Computed values

Calculations on t-phase Hf₀.₅Zr₀.₅O₂ (space group P42/nmc) with 12.5 cation% Si (fully relaxed Hf₁₄Zr₁₄Si₄O₆₄ supercell, one special quasi-random structure) with r²SCAN (remark: the same calculation in r2SCAN+rVV10 missed its lab check; the tetragonal cell is distorted, and is tetragonal only on average) yield an energy relative to the antipolar Pbca phase of -135.9 meV per formula unit.